DFT results

[r²SCAN] single Ag interstitial in H-free a-SiOC containing 9% C, q = 0, mean over supercells (remark: the glass is a bond-switching model): Ag Bader charge, transition-state configuration of migration = 0.31 e, N↑ − N↓ at the saddle point of migration = 1 μ_B, d_NN(Ag) at the migration transition state = 2.55 Å, elastic strain energy of the glass network at the migration transition state = 1.90 eV
[r²SCAN] interstitial Ag in OH-containing a-SiO2 at one OH group per six Si, for q = +2, averaged over cells with only the lowest-energy site of each counted (remark: the glass is a bond-switching model; an electronic state is unsure): QTAIM charge of Ag = 1.09 e, net spin magnetization = 1 μ_B
[r²SCAN] Mo3Al [Pm-3n], Ag migration by the vacancy mechanism, on Mo's site, paired with a vacancy of Mo: Bader charge of Ag in the lowest-energy configuration = -0.75 e, magnetic moment of the silver atom in the minimum-energy configuration = 0 μ_B, relaxation volume in the lowest-energy state = -2.3 Å³, shortest Ag-Al distance in the lowest-energy state = 2.62 Å, shortest Ag-Mo distance in the lowest-energy state = 2.80 Å
[r²SCAN] V2N (divanadium nitride) [P-31m, no. 162], silver in an interstitial position: q_Bader(Ag) = -1.10 e, Ag magnetic moment = 0 μ_B, trace of the relaxation volume tensor = 21.3 Å³, closest Ag-V contact = 2.30 Å
[r²SCAN] Ru2Al3 [I4/mmm, no. 139], silver substituting for aluminum, lowest-energy inequivalent site: q_Bader(Ag) = -0.89 e, Ag magnetic moment = 0 μ_B, trace of the relaxation volume tensor = 3.6 Å³, closest Ag-Al contact = 2.58 Å, closest Ag-Ru contact = 2.70 Å